{"formula": "Ag5F4Br", "sg": "I4/m", "case": "(100) surface, 11.7 Å film", "xc": "HSE06 hybrid DFT", "surface energy [J/m2]": 0.23}
{"formula": "lithium sulphate (Li2SO4)", "sg": "Cmcm", "case": "N incorporated on the O sublattice (NO) (2-fold site), sublattice concentration 1/24", "xc": "HSE06 hybrid DFT", "substitution energy [eV]": 5.09}
{"formula": "ScSnTe", "sg": "P4/nmm", "xc": "PET-MAD-S 1.6 (machine-learned potential)", "remark": "without LO-TO splitting", "highest zone-center phonon frequency [cm-1]": 209}
{"formula": "Ga3Al4As7", "sg": "R3", "case": "neutral As vacancy (site 2 of 3), 28-atom cell, from the pure elements", "xc": "HSE06 hybrid DFT", "remark": "doubtful: it includes the strain energy of another functional's geometry", "formation energy [eV]": 4.41}